Crystal, Symmetry, Method, Electronic density of states near the Fermi level (within about 0.2 eV) [states/eV per atom]
monoclinic Ga₄Ge₃, No. 12, DFT-PBE, 0.405